Computed values

With r2SCAN+rVV10, we obtain for the band of the skeletal bend at Mo bonded to Cl, two O and Si (mixed with the motion of the slab's own bonds; Mo-Cl stretch of Cl bonded to Mo; one mode per cell) at the reacting site after the step Si-H* + MoO2Cl2 → Si-MoO2Cl* + HCl on Si(111) with 100% of its topmost atoms present as Si–H (one H each) (lateral cell size 1.2 nm²) (remark: the product may have lower forms; less sure, as it couples to atoms that were held) a harmonic frequency of 321 cm⁻¹ and a harmonic freq. (deuterated, H → D) of 321 cm⁻¹. With PBE0-D3(BJ) on r2SCAN+rVV10 geometries, we obtain for one N2 molecule in amorphous sp²-bonded BN (at one cell's lowest site, centred 3.23 Å from the nearest atom of the undisturbed glass, closest contact N to B 3.07 Å) (remark: not checked against measurements; the glass is a bond-switching model; for the intact gas, which may also react with the glass) an insertion energy (from the gas phase, negative when bound) of -0.34 eV. Calculations on Pt(CH3)3Cp adsorbed on Si-terminated PtSi(011) (axes b < a < c) with rev-vdW-DF2 yield a ΔE_ZPE,ads of 0.02 eV, a total net Bader charge summed over the adsorbate atoms of 0.04 e, a work function change upon adsorption at one adsorbate per 1.58 nm² of -1.06 eV and a highest adsorbate normal-mode frequency (harmonic approximation) of 3149 cm⁻¹. Calculations on the aqueous conversion of [Si(C3H2O4)(OH)3]⁻ (trigonal bipyramidal, singlet, ligand bound by 2 carboxyl O) to [Si(C3H2O4)(OH)3]⁻ (tetrahedral, singlet, ligand bound by 1 carboxyl O) (ligand, in any protonation state: malonate) with ωB97M-V/SMD//B3LYP-D4 with no outer waters (remark: not checked against measurements) yield a ΔG⦵ at 25 °C of 4.1 kJ mol⁻¹. With rev-vdW-DF2, we obtain for the band of the antisymmetric Si-N stretch of NH bonded to two Si (one mode per cell) at the reacting site after the step N-H* + SiMe2(NMe2)2 → N-SiMe(NMe2)2* + CH4 on β-Si3N4(0001) with 6.0 NH2 and 6.0 NH per nm² (1.5 nm² cell) (remark: the product may have lower forms) a bond length averaged over the stretching bonds of 1.742 angstrom. Calculations on LuTe3 (space group Cmcm, orthorhombic) (at the r2SCAN equilibrium geometry, lattice constants ordered a < c < b) with r2SCAN + Boltzmann transport with a constant relaxation time (remark: this method missed its lab check on Hall coefficients for a constant mean free path; without dispersion, so weakly bound layers or chains may lie too far apart; so anisotropic that a polycrystal's value can lie far from the mean; numerically unsure, as it hardly conducts in one direction) yield a weak-field ordinary Hall coefficient at 295 K with the magnetic field along the a axis of -2.60 ×10⁻¹⁰ m³/C, an initial slope dρ_H/dB of the ordinary Hall resistivity for B ∥ b at 295 K (negative if electron-like) of 0.628 ×10⁻¹⁰ m³/C, a weak-field ordinary Hall constant at 295 K for a c-axis field (positive if hole-like) of -7.76 ×10⁻¹⁰ m³/C and a 295 K ordinary Hall coeff. (low field, avg. over directions, − for electrons, + for holes) of -3.24 ×10⁻¹⁰ m³/C. With ωB97M-V//ωB97X-D3(BJ), we obtain for the gas-phase dissociative ionization e⁻ + Ni(CO)3(py) → Ni(CO)3⁺ + pyridine + 2 e⁻ (py: pyridine) (remark: not checked against measurements; far from the other functionals; the double hybrid and the other functionals disagree) a thermochemical threshold at 0 K of 8.22 eV. With r2SCAN+rVV10, we obtain for (Mg, Si)-codoped w-AlN with Mg on 8.33% and Si on 8.33% of cation sites ((0001) film, biaxial strain ε = -2%, one quasi-random cation arrangement in an Al40Mg4Si4N48 cell) a mean Born effective charge of N, ⊥ c of -2.52 e and an average Born effective charge of N along the c axis of -2.66 e. With HSE, we obtain for Al replacing Hf complexed with an O vacancy in HfZrO4 (space group Pc, monoclinic) (ordered alloy, lowest-energy configuration for each charge state) (remark: the supercell may bias an open shell's anisotropy; not checked against measurements) a ΔE^f (q = 0, hydrostatic, ΔV/V0 = -1.5%) of -154 meV, a ΔE^f (q = 0, hydrostatic, ΔV/V0 = +1.5%) of 129 meV, a formation enthalpy change of the defect in charge state 0 with -2% equibiaxial strain in the (001) plane of -245 meV, a formation enthalpy change of the defect in charge state 0 with +2% equibiaxial strain in the (001) plane of 58 meV, a ΔE^f (q = 0, σ ∥ [100], ε = -1%) of -15 meV and a ΔE^f (q = 0, σ ∥ [100], ε = +1%) of -6 meV. With one-shot HSE06 on r2SCAN+rVV10 orbitals and geometries, we obtain for a free-standing (101) film of 8 cation layers cut from monoclinic (P21/c) HfO2 (with 2 H2O taken up on each face per 41 Å² cell) (remark: not checked against measurements) an energy with respect to the bulk monoclinic (P21/c) phase and isolated H2O at 0 K of 101.3 meV per cation. Calculations on the tetragonal (P42/nmc) phase of Hf0.5Zr0.5O2 doped with Ba on 6.25% of cation sites, with 3.12% of the O sites vacant for charge compensation (zero pressure, one Hf15Zr15Ba2O62 SQS) with LDA (remark: the same calculation in r2SCAN+rVV10 missed its lab check; the tetragonal cell is distorted, and is tetragonal only on average) yield a total energy relative to the ferroelectric orthorhombic phase (Pca21) of -14.8 meV per formula unit. With RPBE on rescaled rev-vdW-DF2 geometries, we obtain for As in place of one Rh atom 4.3 Å below the Al/Rh-terminated RhAl(110) surface (remark: the same calculation in rev-vdW-DF2 missed its lab check on pure metals) an energy change on replacing one rhodium atom with arsenic drawn from gaseous AsH3 less 3/2 H2, the removed atom going to solid rhodium of 3.43 eV. With PBEsol on r2SCAN+rVV10 geometries, we obtain for a free-standing (100) film of 6 cation layers cut from rutile (P42/mnm) SnO2 (2×1 cell, with 1 NH3 taken up on each face per 30 Å² cell) (remark: not checked against measurements; sensitive to the arrangement of H) an absolute difference in E_vac between the top and bottom surfaces of 0.00 eV. With HSE06 on r2SCAN geometries, we obtain for an O atom (bonded to 1 In, 1 Ga and 1 Zn; 3.72 Å from the defect) at interstitial H (charge -1; as H on metal; nearest metals Zn at 1.7 Å, Zn at 1.8 Å, Ga at 3.3 Å, In at 3.5 Å and In at 3.6 Å) in amorphous InGaZnO4 of low density (5.24 g/cm³) (remark: such values missed their lab check; a learned potential made the glass; usually not the lowest form at this charge; includes a lasting rearrangement of the glass) a C_Q (e²qQ/h) of ¹⁷O of 4.51 MHz. With HSE06-D3(BJ)//r2SCAN+rVV10, we obtain for the ligand transfer F* + SiHCl(CH3)2 → Cl* + SiHF(CH3)2, which hands Cl to a top Al atom (originally bonded to 3 O and 3 F) on fluorinated α-Al2O3 (0001) surface with an F coverage of 15.3 nm⁻² (lateral cell area of 1.37 nm²) (remark: not checked against measurements; a surface atom is also pulled from its site; the product has a lower form) an overall reaction energy, separated reactants to separated products of 2.40 eV and a desorption energy (E_des) of the gas-phase product of 0.91 eV. With transition-state theory on optB88-vdW//r2SCAN+rVV10, we obtain for the reaction Hf(NMe2)4 → Hf(NMe2)3* + NMe2* (Hf(NMe2)4 = tetrakis(dimethylamido)hafnium) at a full inhibitor layer of acetylacetone (enol) (bound by Hacac → C5H7O2* + ½ H2; 2.4 per nm²) on bare Pt(111) (1.67 nm² cell, gas at 10 Pa) (remark: not checked against measurements; from a constrained structure, not a true saddle; other bonds change too; the inhibitors move aside, over an unknown barrier; the product can fall back, so it assumes a further step that takes 1 s; with estimated vibrations) a log10 of the net rate per site in s⁻¹ at 150 °C, ignoring competing reactions of -14.6, a log10 of the net rate per site in s⁻¹ at 250 °C, ignoring competing reactions of -14.7 and a log10 of the net rate per site in s⁻¹ at 350 °C, ignoring competing reactions of -15.3.